DFT results

With PBEsol on HSE06 geometries, we obtain for Ti on Hf's site in HfO2 in Pca21 (charge -1, spin 1/2, about C1 symmetry, nucleus: Ti with 7 O at 2.03 to 2.39 Å, part of the defect and with the most spin) (remark: transition-metal guests' couplings missed their lab check; much of the isotropic part may be the PAW potential's error; the electron may be partly the host's own; the orbital term is left out, and may be large) a ⁴⁷Ti Fermi contact term a_iso of 34.3 MHz.

Calculations on Si on Al's site next to Ti on Al's site in wurtzite AlN in P63mc (charge 0, spin 1, about C1 symmetry, nucleus: Ti with 4 N at 2.06 to 2.18 Å, part of the defect and with the most spin) with r2SCAN on HSE06 geometries (remark: transition-metal guests' couplings missed their lab check; much of the isotropic part may be the PAW potential's error; the orbital term is left out, and may be large; in a test radical the isotropic part was over 25% off the all-electron value) yield a ⁴⁷Ti Fermi contact term a_iso of 13.2 MHz.

Calculations on the Mg-vacancy pair (Mg_Ti–V_O) in rutile O2Ti in P4_2/mnm (charge -1, spin 1/2, about C1 symmetry, nucleus: Ti with 6 O at 1.88 to 2.02 Å, 2.93 Å from the atom with the most spin) with r2SCAN on HSE06 geometries (remark: hardly checked against measurements for such a metal; much of the isotropic part may be the PAW potential's error; the orbital term is left out, and may be large; in a test radical the isotropic part was over 25% off the all-electron value) yield a ⁴⁷Ti Fermi contact term a_iso of 0.02 MHz.